At the DFT-LDA level, Al4As3Sb (space group Amm2, No. 38) (remark: without LO-TO splitting) shows a highest optical phonon frequency at Γ of 381 cm-1.

At the HISS level, ZrTaFe2 (space group P4/mmm) (on the lattice of ZrTaRu2) (remark: doubtful; without LO-TO splitting) shows a highest optical phonon frequency at Γ of 225 cm-1.

According to MACE-MPA-0+D3(BJ) (machine-learned potential), Hg2Cd3Se2Te3 (space group R3m, No. 160) (remark: without LO-TO splitting) has a highest optical phonon frequency at Γ of 173 cm-1.

At the hybrid DFT (HSE06) level, rock-salt ScS (-2.25% uniaxial strain parallel to [001]) (remark: without LO-TO splitting) shows a highest optical phonon frequency at Γ of 377 cm-1.